Calculated properties

Q: What does DFT-r2SCAN give for Ta at the Σ11 (332)[1-10] symmetric tilt grain boundary in bcc Mo (substituting for Mo, 4.3 solute atoms per nm²)?
A: The minimum Ta-Mo internuclear distance is 2.66 Å, the QTAIM (Bader) atomic charge of the Ta solute is 0.66 e and the segregation-induced normal expansion of the grain boundary, relative to the undecorated boundary is 0.01 Å.